According to DFT-LDA, a (110) surface slab of MgAg2Cu (slab thickness of about 11 Å) has a work function of 4.28 eV. According to r2SCAN meta-GGA, the (0001) surface of Ta2Nb5 (R-3m) (19.9 Å film) has a work function of 3.92 eV. According to DFT (PBEsol), the (110) monoclinic Zr6C5 surface (C2/m) (thickness t = 14.2 Å) has a work function of 2.62 eV. According to r2SCAN meta-GGA, the (100) orthorhombic PtGeTe surface (Pca21) (thickness t = 12.5 Å) has a work function of 4.79 eV. According to DFT (PBEsol), the (001) orthorhombic LaYGe3 surface (Cmcm) (thickness t = 6.0 Å) has a work function of 3.62 eV. According to r2SCAN meta-GGA, the (110) surface of Ti2V2Ir (I4/mmm) (8.6 Å film) has a work function of 4.55 eV. According to DFT (PBEsol), the (100) tetragonal Ga4NAs2Sb surface (I-42m) (thickness t = 11.0 Å) has a work function of 4.82 eV. At the MS0 level, the (010) orthorhombic SnPtO4 surface (Cmmm) (thickness t = 6.6 Å) (remark: doubtful) shows a work function of 6.43 eV. At the r2SCAN meta-GGA level, the (101) tetragonal Ba2Zn surface (I4/mcm) (thickness t = 13.7 Å) shows a work function of 2.41 eV. At the r2SCAN meta-GGA level, the (10-10) surface of Mg5Y (R32) (9.6 Å film) shows a work function of 3.31 eV. At the r2SCAN meta-GGA level, the (010) orthorhombic FeCo5 surface (Cmmm) (thickness t = 10.5 Å) shows a work function of 4.40 eV. At the HSE06 hybrid DFT level, the (11-20) rhombohedral KZrTe2 surface (R3m) (thickness t = 8.1 Å) shows a work function of 3.34 eV. At the DFT (PBEsol) level, the (110) tetragonal Mg2ScZn surface (P4mm) (thickness t = 17.8 Å) shows a work function of 3.60 eV. According to r2SCAN meta-GGA, the (110) tetragonal Hf3Ru2Ni surface (P4/mmm) (thickness t = 9.0 Å) has a work function of 4.31 eV. According to DFT (PBEsol), the (100) tetragonal Sc2Pd2Ag surface (P4/mbm) (thickness t = 3.7 Å) has a work function of 3.88 eV. At the r2SCAN meta-GGA level, a (010) film of CoPt3Ni3 (about 7 Å thick (on the ordered crystal's own axes), with Au for the outermost Pt) shows a work function of 4.95 eV.